## A-type La2O3, bismuth-for-lanthanum substitution (BiLa), total magnetic moment 1 μB for q = -1 and 0 μB for q = -2
DD-r2SCAN results
remark: one charge is never the lowest (negative U); the same atoms are lower as another defect
(−/2−) thermodynamic transition level above the valence band edge: 4.21 eV
(−/2−) thermodynamic transition level below the conduction band edge: 1.82 eV

## 1T-HfS2 in P-3m1, #164, platinum interstitial defect (Pt_i)
G0W0@r2SCAN + r2SCAN+rVV10 relaxation energies results
remark: a lower state may be missing; not converged with the cell's size; spin-orbit coupling matters here, and is left out; less sure for a partly filled d or f shell; a charge may not be stable; not checked against measurements
(4+/3+) thermodynamic transition level above the valence band edge: 0.28 eV

## β-Ga2O3 in C2/m, #12, carbon–vacancy defect pair (CO–VO), O sites with 4 Ga ligands, mean bond length 2.01 Å, and 3 Ga ligands, mean bond length 1.87 Å, net spin moment 0 μB when the charge is +2 and 1 μB when it is +1, metastable geometry at charge +1
r2SCAN results
remark: one charge is never the lowest (negative U); this method missed its lab check
(2+/+) thermodynamic transition level above the valence band edge: 2.46 eV
(2+/+) thermodynamic transition level below the conduction band edge: 0.56 eV

## alpha-GeSe, niobium-for-germanium substitution (NbGe)
r2SCAN+rVV10 with HSE06 band edges results
remark: less sure for a partly filled d or f shell; a charge may not be stable
(2+/+) thermodynamic transition level above the valence band edge: 0.11 eV
(2+/+) thermodynamic transition level below the conduction band edge: 1.25 eV
(0/−) thermodynamic transition level above the valence band edge: 1.12 eV
(0/−) thermodynamic transition level below the conduction band edge: 0.24 eV
(−/2−) thermodynamic transition level above the valence band edge: 1.34 eV
(−/2−) thermodynamic transition level below the conduction band edge: 0.02 eV

## oxygen interstitial defect in amorphous In-Ga-Zn oxide of metal composition In:Ga:Zn = 5:1:6, site that relaxes to a peroxide ion in charge state 0, with one O bonded to two Zn at 1.97 and 1.99 Å and the second O to two In at 2.15 and 2.24 Å
HSE06 results
remark: a learned potential made the glass; not checked against measurements, and a related check on crystals missed; one site in one model; includes a lasting rearrangement of the glass
(0/2−) thermodynamic transition level above the valence band edge: 1.61 eV

## cubic CeO2, carbon-for-oxygen substitution (CO)
r2SCAN with HSE06 band edges results
remark: a charge may not be stable; r2SCAN misplaces the host's 4f levels; the host's gap may be too narrow
(4+/+) thermodynamic transition level above the valence band edge: 2.55 eV
(4+/+) thermodynamic transition level below the conduction band edge: 1.08 eV

## wurtzite BeO in P63mc, K on Be's site
DD-RSH-CAM results
remark: a lower state may be missing; the host's gap may be too wide; this method missed its lab check
(2+/+) thermodynamic transition level above the valence band edge: 1.91 eV
(2+/+) thermodynamic transition level below the conduction band edge: 9.75 eV
(+/0) thermodynamic transition level above the valence band edge: 2.69 eV
(+/0) thermodynamic transition level below the conduction band edge: 8.97 eV
(0/−) thermodynamic transition level above the valence band edge: 3.15 eV
(0/−) thermodynamic transition level below the conduction band edge: 8.51 eV

## ferroelectric LiTaO3, nickel-for-lithium substitution (NiLi)
G0W0@r2SCAN + r2SCAN relaxation energies results
remark: less sure for a partly filled d or f shell; a charge may not be stable; the host's gap is unsure; not converged with the cell's size; not checked against measurements
(3+/2+) thermodynamic transition level above the valence band edge: 1.69 eV

## 4H-SiC in P6_3mc, #186, phosphorus–scandium defect pair (PSi–ScSi), most stable geometry for each charge state
r2SCAN results
remark: one charge would lose its carrier to a band; not checked against measurements
(+/0) thermodynamic transition level above the valence band edge: -0.06 eV
linear pressure coefficient of ε(+1/0) − E_VBM: 2 meV/GPa
d[EC − ε(+1/0)]/dP: 0 meV/GPa

## alpha-quartz SiO2 in P3_221, #154, palladium-for-silicon substitution (PdSi)
r2SCAN with HSE06 band edges results
remark: less sure for a partly filled d or f shell; an unsure finite-size correction; the host's gap may be too narrow
(2−/4−) thermodynamic transition level above the valence band edge: 6.86 eV
(2−/4−) thermodynamic transition level below the conduction band edge: 0.93 eV

## Ge, nitrogen–oxygen defect pair (N_Ge–O_i), total magnetic moment 1 μB for q = 0 and 0 μB for q = -1
HSE06 results
(0/−) thermodynamic transition level above the valence band edge: 0.35 eV
(0/−) thermodynamic transition level below the conduction band edge: 0.44 eV

## interstitial Pt in organosilicate glass (SiCOH) with CH2 making up a quarter of the inter-silicon bridges, mean over the most stable site of each cell
r2SCAN results
remark: not checked against measurements; the glass is a bond-switching model
(2+/+) thermodynamic transition level above the valence band edge: 0.21 eV
(+/0) thermodynamic transition level above the valence band edge: 0.80 eV
(0/−) thermodynamic transition level above the valence band edge: 4.56 eV